* 3R-TaS2 [R3m], -1% uniaxial strain along [0001]: rVV10 lowest optical phonon at the zone centre (negative if imaginary) 216.0 cm⁻¹
* Mg2Zn3S4Te [R3m, rhombohedral], +1.5% biaxial strain in the (0001) plane, other dimensions held: hybrid DFT (HSE06) calculated smallest direct gap 1.174 eV, energy relative to the unstrained cell 4.301 meV/atom, mean in-plane stress, positive in tension 1.945 GPa